1. Ag1 F12 Ta2 (P-1): r2SCAN+D4 (remark: the magnetic order is undecided) total magnetic moment per atom 0.1 μ_B/atom